rhombohedral BaZn₃V₂O₈(OH)₂ (R3̄m, rhombohedral) was studied in DFT (r2SCAN), where its elastic stiffness C11 equals 152 GPa, its elastic stiffness C12 equals 73.5 GPa, its elastic stiffness C13 equals 67.4 GPa, its elastic stiffness C33 equals 197 GPa, its elastic stiffness C44 equals 30.9 GPa and its elastic stiffness C14 equals 2.6 GPa.